cubic ZnIn2S4 (Fd-3m) by HSE06@PBE => calculated band gap 2.22 eV [experiment: band gap = 2.4 eV (spinel, 80 K, photoluminescence and resonant Raman)]
Au1 Ge1 Sc1 (P6_3mc), neutral vacant Sc site, 36-atom cell, from the pure elements by PBEsol => formation energy 2.64 eV
Al5 Cu1 Mo2 (P4/mmm), Hg-for-Al substitution (next to 6 Al, 2 Cu and 4 Mo), 10% Hg by r2SCAN => lattice constant a 3.769 Å, lattice constant c 8.370 Å, mean distance from the doped site to its 12 nearest neighbours 2.803 Å, change in volume per atom 2.614 %
ordered Cd0.5Zn0.5Cl2, isolated sheet by r2SCAN => ionization potential 8.29 eV
Mg2 O3 Zn1 (0 1 0) surface (Immm), 8.6 Å film by r2SCAN => electron affinity 2.02 eV
ordered Sn0.125Si0.375Ge0.5 (Amm2), Bi-for-Ge substitution (next to 2 Si and 2 Sn), 1 in 16 by LDA (remark: doubtful: it includes the strain energy of another functional's geometry) => substitution energy 1.48 eV
ordered Sn0.25Si0.75C (11-20) surface (P3m1), 4.8 Å film by PBE => surface energy 2.20 J/m2
rutile GeO2 (1 0 0) surface, 11.0 Å film by LDA => calculated band gap 2.16 eV [experiment: bulk GeO2 (rutile, P42/mnm): band gap = 4.68 eV]
InSb, (10-10) film, about 12 Å thick, with Bi for the outermost Sb by rVV10 => calculated smallest direct gap 0.291 eV
B1 In1 P2 (11-20) surface (R3m), 3.7 Å film by PBE => electron affinity 4.18 eV
TiSnSe4 (P2/m), sheet, 1 layer by LDA => density of states within about 0.2 eV of the Fermi level 0.220 states/eV per atom
ordered Hf0.5Zr0.5O2 (0 1 0) surface (P2_1/m), 3.6 Å film by PBEsol => ionization potential 6.14 eV
PtSn4 (Ccce) by PBE (remark: doubtful: it includes the strain energy of another functional's geometry) => formation energy -0.26 eV/atom
Hf1 N3 Zr2 (P-3m1), neutral native N interstitial, 24-atom cell, from the pure elements by PBEsol => formation energy 2.88 eV
2H-Si0.5Ge0.5 (11-20) surface, 9.9 Å film, hydrogen-capped by HSE06@PBE => calculated smallest direct gap 2.462 eV
ordered W0.6Mo0.4 (1 0 0) surface (C2/m), 12.8 Å film by r2SCAN (remark: doubtful: it includes the strain energy of another functional's geometry) => surface energy 3.68 J/m2
ordered GaAlSe1.5S1.5 (Cm) by PBEsol => hole mass (harmonic mean over directions) 0.806 m_e, energy of mixing from GaAlS3 and GaAlSe3 in the Cm structure 3.696 meV/atom
Mo2 W1 (0 0 1) surface (Fmmm), 13.3 Å film by PBE => work function 4.54 eV
O9 Pb3 Ti1 Zr2 (Pm) by PBEsol => formation energy -2.51 eV/atom
Sn2S3Te (P3m1), neutral S vacancy (site 1 of 3), 24-atom cell, from the pure elements by PET-OMAD-S (machine-learned potential) (remark: doubtful: it includes the strain energy of another functional's geometry) => formation energy 1.58 eV
O2 Ti1 (10-11) surface (P6_222), 3.9 Å film by PBEsol => ionization potential 7.46 eV [experiment: O2 Ti1 (anatase, I41/amd): ionisation energy = 7.3 eV (valence band maximum relative to vacuum)]
S2 Se2 Ta1 W1 (P3m1), P-for-S substitution (next to 3 Ta), 1 in 8 by LDA => density of states within about 0.4 eV of the Fermi level 0.365 states/eV per atom
rutile HfO2 (P42/mnm), (001) surface, 8.0 Å film by r2SCAN => calculated band gap 3.80 eV [experiment: bulk HfO2 (phase not stated): band gap = 5.5 eV (approximate)]
ordered Si3.5Ge0.5C3 (Cm), Al-for-Si substitution (site 2 of 7), 14.3% Al by r2SCAN => lattice constant a 10.73 Å, lattice constant b 3.110 Å, lattice constant c 9.870 Å, mean distance from the doped site to its 4 nearest neighbours 2.044 Å, change in volume per atom 2.077 %